DFT results

Crystal	Symmetry	Case	Functional	Result
(110) Al1 N1 surface	F-43m	6.2 Å thick	DFT (r2SCAN)	E_surf 2.49 J/m²
Ga2 S1 Se1	C2/m	nanosheet, 2L	r2SCAN+rVV10	hole eff. mass (directional harmonic avg.) 3.787 mₑ